DFT results

| compound | space group | case | functional | remark | result |
|---|---|---|---|---|---|
| Rb2SnP2 | Ibam | - | r2SCAN+rVV10 | - | lattice thermal conductivity in its best direction at 300 K by the Boltzmann equation in r2SCAN 1.67 W/(m K) |
| La8Ge5Te | I-4 | - | PBEsol | - | volume 28 Å³/atom |
| La2ReO5 | I4/m | - | HSE06 | - | computed least direct gap 2.15 eV; computed band gap with spin-orbit coupling 1.99 eV |
| Cd5OS4 | I-4m2 | - | Boltzmann equation in r2SCAN | - | share of the lattice thermal conductivity that is tunnelling between modes at 300 K by the Boltzmann equation in r2SCAN 2.04 %; ratio of the best direction's lattice thermal conductivity to the worst's at 300 K by the Boltzmann equation in r2SCAN 1.54; lattice thermal conductivity in r2SCAN at 300 K in the worst direction 4.33 W/(m K); mean width of the phonons, as a share of their frequency, at 300 K by the Boltzmann equation in r2SCAN 1.27 %; mean lattice thermal conductivity at 300 K by the Boltzmann equation in r2SCAN 5.89 W/(m K) |
| InAlTe3 | Cc | (110) surface | r2SCAN | may be polar | surface energy 0.4 J/m2 |
| Ba3Se2S | P-3m1 | - | r2SCAN+rVV10 | - | shear modulus 24 GPa; Young's modulus 62 GPa |
| Ca2LaCuF8 | I4/mmm | - | r2SCAN | - | net magnetic moment 0.0 μB/atom |
| K2NiF4-type Ca2SiO4 | - | - | r2SCAN | - | net magnetic moment 0.0 μB/atom |
| RbLi6NbO6 | R-3m | - | HSE06 | - | lattice thermal conductivity in its best direction at 300 K by the Boltzmann equation in HSE06 6.81 W/(m K) |
| BiGaTeO6 | P312 | (2-1-12) face | PBEsol | - | surface energy 0.9 J/m2 |
| Sc3MgIn4 | I4/mmm | - | PBEsol | - | volume 22 Å³/atom |
| AgPtO2 | P2/m | (10-2) face | r2SCAN | may be polar | surface energy 1.0 J/m2 |
| Ca2TbRuO6 | P2_1/c | - | r2SCAN with the gap of HSE06, with independent particles | - | film's extinction coefficient k at 365 nm 0.41; film's refractive index n at 365 nm 2.46 |
| Zn4B6O13 | I-43m | - | DD-RSH-CAM with spin-orbit coupling | - | computed excess of the least direct gap over the band gap by DD-RSH-CAM 0.20 eV |
| Ag3Ga(PO4)2 | C2/m | - | r2SCAN | - | net magnetic moment 0.0 μB/atom |
| Mg2CdO3 | Immm | wavelength: 193, thickness: 1200, diameter: 40, bias: 3, gap: HSE06, bands: semilocal | a photodiode's simulation (drift-diffusion, with HSE06's gap and AMSET on r2SCAN's bands) | - | photodiode bandwidth 12.19 GHz; quantum efficiency at 193 nm 100 %; bandwidth-efficiency product 12.19 GHz; saturation current density 1916.0 A/cm² |
| BaBi2O6 | P-31m | - | strained cells' levels (r2SCAN, without spin-orbit coupling) | - | electrons' deformation potential 4.3 eV |
| Na2ZnGeO4 | Pc | - | r2SCAN+rVV10 | - | lattice thermal conductivity in its best direction at 300 K by the Boltzmann equation in r2SCAN 7.58 W/(m K) |
| Cu3Au-type Zr3In | - | - | r2SCAN | - | ratio of the second-greatest to the greatest of the three principal plasma energies 1; share of sunlight that a flat surface absorbs 38 %; transmittance of daylight through a film 10 nm thick 21 %; plasmonic quality −ε1/ε2 at 532 nm 0.135; reflectance at 532 nm 56 %; contrast of the reflectance between polarisations at 532 nm 0 points |
| ordered CdSe0.2S0.8 | R3m | - | AMSET without the carriers' screening of phonons (r2SCAN's bands fitted to HSE06's, with spin-orbit coupling) | - | mobility of electrons at 600 K by AMSET 95 cm²/(V s); peak power factor with electrons at 600 K by AMSET 3.6 μW/(cm K²); Seebeck coefficient with 10¹⁹ electrons per cm³ at 600 K by AMSET -170 μV/K; peak figure of merit with electrons at 600 K for an assumed lattice 0.18; mobility of electrons at 600 K by AMSET along the second-best axis 97 cm²/(V s); rate at which polar phonons scatter electrons in the pure crystal at 600 K 98.8 per ps |
| YCuSb2 | P4/nmm | - | PBEsol | - | shear modulus 35 GPa; Young's modulus 91 GPa |
| MnSc2O4 | Fd-3m | (210) face | r2SCAN | - | surface energy 1.6 J/m2 |
| CaZn(CO3)2 | R-3 | - | HSE06 | - | computed band gap 6.1 eV |
| SrRh2 | Fd-3m | - | r2SCAN+rVV10 | - | formation energy -0.3 eV/atom |